Calculated properties

DFT-PBEsol predicts that a (11-20)-oriented film of Y4PdCu2Zn (thickness ≈ 7 Å, indexed as {110} in the underlying cubic cell, Ag substituted for the outermost Cu) has a vacuum work function of 3.45 eV.

DFT-PBEsol gives an iodine substitutional on tellurium (I_Te) (next to 3 Ti) in a sheet of ordered Zr0.25Ti0.75Te2 (site fraction 1/24) (remark: doubtful) a vacuum work function of 4.80 eV.

DFT-PBEsol predicts that the RuCo4Ni(110) surface [Amm2, #38] (slab thickness = 4.3 Å) has a vacuum work function of 4.74 eV.

rVV10 gives the (001) surface of Ti2ZnN [Cmcm] (4.1 Å film) a vacuum work function of 3.90 eV.

DFT-PBEsol gives the Np2Pd2In(100) surface [P4/mbm, #127] (slab thickness = 3.8 Å) (remark: not the ground state) a vacuum work function of 3.28 eV.

hybrid DFT (HSE06) gives a (010)-oriented film of Hf2Co2Zn (slab thickness of about 10 Å, indexed in the ordered cell, Co atoms nearest the surface replaced with Cu) a vacuum work function of 4.10 eV.

r2SCAN+SOC gives the Ta3NbV(100) surface [C2/m, #12] (slab thickness = 19.8 Å) a vacuum work function of 3.69 eV.

DFT (r2SCAN) gives the (110) surface of Sc5Sb4S [I4/mmm] (8.6 Å film) a vacuum work function of 3.93 eV.

hybrid DFT (HSE06) gives the (0001) surface of WCuAl [P3112] (10.6 Å film) a vacuum work function of 4.51 eV.

hybrid DFT (HSE06) gives the ZrIrP(10-10) surface [P-62m, #189] (slab thickness = 16.6 Å) a vacuum work function of 3.25 eV.

SOGGA gives the Y2CuAs2(11-20) surface [P6_3/mmc, #194] (slab thickness = 6.1 Å) a vacuum work function of 3.52 eV.

r2SCAN+SOC predicts that the MgRhCuSn(110) surface [F-43m, #216] (slab thickness = 6.7 Å) has a vacuum work function of 4.34 eV.

DFT-PBEsol predicts that the Mg4PdAu2(0001) surface [R-3m, #166] (slab thickness = 14.6 Å) has a vacuum work function of 3.50 eV.

hybrid DFT (HSE06) gives the Au3Ge2(110) surface [P-1, #2] (slab thickness = 8.9 Å) a vacuum work function of 4.78 eV.

hybrid DFT (HSE06) predicts that the Sc6In2O(111) surface [Fm-3m, #225] (slab thickness = 20.5 Å) has a vacuum work function of 3.91 eV.

DFT-PBEsol gives the indium bismuthide(100) surface [P4/nmm, #129] (slab thickness = 7.3 Å) (remark: doubtful) a vacuum work function of 4.07 eV.

hybrid DFT (HSE06) gives the Pt2AuAg8(001) surface [C2/m, #12] (slab thickness = 6.1 Å) a vacuum work function of 4.37 eV.

hybrid DFT (HSE06) predicts that a (0001)-oriented film of calcium (~13 Å thick, outermost Ca replaced by La) has a vacuum work function of 2.90 eV.

DFT (r2SCAN) predicts that a (001)-oriented film of MoNiB2 (slab thickness of about 13 Å, indexed in the ordered cell, Ni atoms nearest the surface replaced with Co) (remark: doubtful) has a vacuum work function of 4.24 eV.

HSEsol predicts that a (10-10)-oriented film of Zr6CO2 (slab thickness of about 15 Å, indexed in the ordered cell, O atoms nearest the surface replaced with N) has a vacuum work function of 3.10 eV.

hybrid DFT (HSE06) gives the Ta6Nb(11-20) surface [R-3, #148] (slab thickness = 12.3 Å) a vacuum work function of 4.17 eV.

DFT (r2SCAN) gives the V3Ru(001) surface [Cmcm, #63] (slab thickness = 4.2 Å) a vacuum work function of 4.55 eV.

DFT (r2SCAN) gives the L21 ZrPd2In(110) surface (slab thickness = 6.9 Å) a vacuum work function of 3.96 eV.

DFT-PBEsol predicts that a (0001) film of TiCo3 (about 8 Å thick, with Ta for the outermost Ti) has a vacuum work function of 5.07 eV.

DFT-PBEsol predicts that the (11-20) surface of Cu2SnP2 [P-3m1] (7.6 Å film) has a vacuum work function of 4.61 eV.

hybrid DFT (HSE06) gives the Fe2Pd3Au(110) surface [P4/mmm, #123] (slab thickness = 3.9 Å) a vacuum work function of 4.77 eV.

DFT-PBEsol gives the Mg3PdCu(100) surface [Cmcm, #63] (slab thickness = 4.5 Å) (remark: doubtful) a vacuum work function of 3.62 eV.

DFT (r2SCAN) gives the ordered Ta0.625Nb0.375(110) surface [P4/mmm, #123] (slab thickness = 9.3 Å) a vacuum work function of 4.74 eV.

DFT (r2SCAN) predicts that the (100) surface of PdAu2Zn6 [C2/m] (16.7 Å film) has a vacuum work function of 4.27 eV.

DFT (r2SCAN) gives the CaMgYZn(110) surface [P4mm, #99] (slab thickness = 10.1 Å) a vacuum work function of 3.16 eV.

mBEEF gives the (100) surface of LaPtPdGa2 [P4/nmm] (4.3 Å film) a vacuum work function of 3.22 eV.

BEEF-vdW predicts that the Rh2Pt3(110) surface [I4/mmm, #139] (slab thickness = 7.7 Å) has a vacuum work function of 5.64 eV.